Simulation summary

rev-vdW-DF2 predicts that the elementary step MoO2Cl2* → MoOCl2* + O* on NH-covered Mo(110) with 7.1 preadsorbed NH per nm² (surface cell area 1.12 nm²) (remark: the layer has a lower arrangement that the search missed; the layer rearranges into a higher form than its reference, and a lower one may exist; the search may have missed a lower arrangement of the layer) has a Mo-O distance in the transition state (breaking bond) of 3.02 Å, a magnitude of the transition state's imaginary frequency (rigid slab) of 36 cm-1, a net Bader charge on the adsorbate in the transition state of -2.47 e and a zero-point correction to the forward barrier of -0.01 eV.
rev-vdW-DF2 gives the reaction MoOBr2* → MoBr2* + O* on Si-terminated tetragonal MoSi2(112) a Mo-O distance in the transition state (breaking bond) of 2.25 Å, a magnitude of the transition state's imaginary frequency (rigid slab) of 79 cm-1, a net Bader charge on the adsorbate in the transition state of -1.93 e and a zero-point correction to the forward barrier of -0.02 eV.
rev-vdW-DF2 predicts that the elementary step MoO2(NH3)* → MoO(NH3)* + O* on β-Mo2N(001) (Mo/N termination) has a Mo-O distance in the transition state (breaking bond) of 3.06 Å, a magnitude of the transition state's imaginary frequency (rigid slab) of 106 cm-1, a net Bader charge on the adsorbate in the transition state of -1.02 e and a zero-point correction to the forward barrier of -0.03 eV.
rev-vdW-DF2 predicts that dissociation of adsorbed MoOBr into MoBr* and O* on Si-terminated Mo3Si(110) has a Mo-O distance in the transition state (breaking bond) of 2.41 Å, a magnitude of the transition state's imaginary frequency (rigid slab) of 60 cm-1, a net Bader charge on the adsorbate in the transition state of -1.16 e and a zero-point correction to the forward barrier of -0.02 eV.